First-principles data

formula, symmetry, case, method, remark, result
tetragonal PtPdAgAl intermetallic, P4mm, "Ge_Al, 1 out of 8", PBEsol, -, electronic density of states near the Fermi level (within about 0.4 eV) 0.272 states/eV per atom
In6GaTe4Se3, Cm, "neutral In vacancy (site 3 of 6), 42-atom cell", r2SCAN, -, electronic density of states near the Fermi level (within about 0.4 eV) 0.344 states/eV per atom
trigonal Hf₆VBi₂ intermetallic, P31m, "P_Bi, 1 out of 6", PBEsol, -, electronic density of states near the Fermi level (within about 0.4 eV) 0.774 states/eV per atom
tetragonal La₁₂Y₃In intermetallic, P4/mmm, "V_La (q = 0) (site 4 of 5), 32-site supercell", HSE06, -, electronic density of states near the Fermi level (within about 0.4 eV) 1.127 states/eV per atom
B2 CoGa, Pm-3m, "Hg substituting for Ga, 1 in 16", HSE06, -, electronic density of states near the Fermi level (within about 0.4 eV) 0.284 states/eV per atom
orthorhombic AuSbTe₂, Cmmm, -, HSE06, -, electronic density of states near the Fermi level (within about 0.4 eV) 0.398 states/eV per atom
monoclinic SnCa₃Ge₅P₆, Cm, -, LDA, -, electronic density of states near the Fermi level (within about 0.4 eV) 0.119 states/eV per atom
tetragonal TiTa₃Co₈ intermetallic, P-4m2, "Zr_Ta (next to 12 Co and 4 Ta), 1 out of 6", PBEsol, -, electronic density of states near the Fermi level (within about 0.4 eV) 1.380 states/eV per atom; spin polarization near E_F -11.20 %; net spin magnetisation per cell 4.854 μB; largest atomic spin magnetic moment 0.349 μB
monoclinic Sn₅Ge₇ (tin germanide), P2, -, LDA, -, electronic density of states near the Fermi level (within about 0.4 eV) 0.099 states/eV per atom
tetragonal YPd₄P₂ (yttrium palladium phosphide), P4₂/mnm, -, MS0, -, electronic density of states near the Fermi level (within about 0.4 eV) 0.560 states/eV per atom
Sr2Ca6IrPd, Fm-3m, "neutral Sr-on-Ca antisite, 40-atom cell", PBEsol, -, electronic density of states near the Fermi level (within about 0.4 eV) 0.723 states/eV per atom
trigonal CuSnSb (copper tin antimonide), P3m1, "V_Sn (q = 0), 27-site supercell", optB88-vdW, -, electronic density of states near the Fermi level (within about 0.4 eV) 0.387 states/eV per atom
cubic ZrCu₄Zn intermetallic, F-43m, -, HSE03, -, electronic density of states near the Fermi level (within about 0.4 eV) 0.292 states/eV per atom
tetragonal Mg₂Ag₂In intermetallic, P4/mbm, "Sn_In, 1 out of 6", HSE06, doubtful, electronic density of states near the Fermi level (within about 0.4 eV) 0.236 states/eV per atom
tetragonal ordered Si₁.₅Ge₀.₅C, P-4m2, -, vdW-DF2, -, electronic density of states near the Fermi level (within about 0.4 eV) 0.150 states/eV per atom
rhombohedral GaTa₄TeSe₃S₄, R3m, -, PBEsol, -, electronic density of states near the Fermi level (within about 0.4 eV) 0.332 states/eV per atom; shear modulus (VRH average) 36.40 GPa; E_Hill 93.66 GPa; Γ-point frequency of the computational cell's topmost phonon branch 403.0 1/cm; Hill-averaged Poisson ratio 0.287; longitudinal wave velocity of the polycrystalline aggregate 3.986 km/s